DFT results

At the r²SCAN level, LiFeSe2 [P3m1] shows a computed electronic band gap of 0.76 eV.
At the r2SCAN+rVV10 level, LiAlGe2P4 [I-4] shows an E_form of -0.35 eV per atom.
At the the RPA on formation and cohesion (on PBEsol's orbitals) level, NaNbN2 [R-3m, no. 166] shows a RPA energy of formation ΔE_f of -0.82 eV per atom.
At the r²SCAN level, Rb2RhF6 [P-3m1, no. 164] shows an E_form of -2.46 eV per atom.
According to r²SCAN, Li2AlBO4 [Pmn21, no. 31] has a ρ of 2.83 g/cm^3 and a cohesive energy of 5.75 eV per atom.
At the HSE06+D3 level, HfGeBr6 [R-3, no. 148] shows a computed electronic band gap of 2.77 eV.
According to r2SCAN+U, HgF3 [Ibam] has an average volume per atom of 19.5 Å³ per atom.
At the r²SCAN level, K3YIr2O9 [P-3m1, no. 164] shows an average volume per atom of 13.2 Å³ per atom.